Simulation summary

At the DFT-HSE06 level, a neutral interstitial H atom in Ba2Au4GaGe3 (P-4m2, tetragonal) (30 atoms/cell) (remark: doubtful: the average over energy may be far from the value at the Fermi level itself, and can even change the other way) shows a density of states within about 0.4 eV of the Fermi level of 0.372 states/eV per atom.